Simulation summary

Ni(111) on Zr-ended SrZrO3(010) (orthorhombic perovskite structure) was studied in r2SCAN+rVV10 (remark: this method failed a lab check: a work of adhesion's change between two substrates), where its ideal work of separation equals 1.53 J m-2, its work of adhesion (lesser of the work of separation and twice the metal surface energy) equals 1.53 J m-2 and its contact angle (CA) equals 112 degrees.
Within r2SCAN+rVV10, a film of Cu(111) on KTbS<sub>2</sub>(10-14), lattice match 3 (remark: this method failed a lab check: work of separation) is found to have an ideal work of separation of 0.884 J m-2.
a film of ZrSi(010) on TaN(10-11) (P-62m) was studied in r2SCAN+rVV10, where its ideal work of separation equals 2.97 J m-2, its shortest distance across the interface equals 1.91 Å and its work function of the film minus that of the substrate equals 0.486 eV.
Fm-3m CoSi2(110) on F-43m InSb(110) was studied in r2SCAN+rVV10 (remark: this method failed a lab check: work of separation), where its ideal work of separation equals 1.48 J m-2.
Within r2SCAN+rVV10, a film of Al(110) on hexagonal Si<sub>3</sub>N<sub>4</sub>(10-10), lattice match 2 (remark: this method failed a lab check: work of separation) is found to have an ideal work of separation of 2.75 J m-2.
Within r2SCAN+rVV10, a film of orthorhombic BaTiO<sub>3</sub>(010) on Bi<sub>2</sub>Al<sub>4</sub>O<sub>9</sub>(010) is found to have an ideal work of separation of 0.584 J m-2, a shortest distance across the interface of 2.25 Å and an interface dipole barrier of 1.00 eV.
C2/m SrBi2O4(100) on Fm-3m MgS(100) was studied in r2SCAN+rVV10, where its ideal work of separation equals 0.328 J m-2, its shortest distance across the interface equals 2.11 Å and its interface dipole barrier equals -1.21 eV.
Within r2SCAN+rVV10, R-3m Bi(01-12) on C2/c BiVO4(11-1) (remark: this method failed a lab check: work of separation) is found to have an ideal work of separation of 0.398 J m-2.
Within r2SCAN+rVV10, a film of ScAs(100) on TiGe<sub>2</sub>(111) is found to have an ideal work of separation of 0.945 J m-2, a shortest distance across the interface of 2.47 Å and a work function of the film minus that of the substrate of -0.117 eV.
P6/mmm ScB2(11-20) on I41/amd TiO2(112) was studied in r2SCAN+rVV10 (remark: this method failed a lab check: work of separation), where its ideal work of separation equals 1.98 J m-2.
Within r2SCAN+rVV10, a film of Li(110) on Zr<sub>3</sub>AlN(010) is found to have an ideal work of separation of 2.16 J m-2, a shortest distance across the interface of 2.61 Å and a work function of the film minus that of the substrate of -0.815 eV.
a film of Ru<sub>2</sub>Si(010) on CaGeN<sub>2</sub>(100) was studied in r2SCAN+rVV10 (remark: this method failed a lab check: work of separation), where its ideal work of separation equals 3.44 J m-2.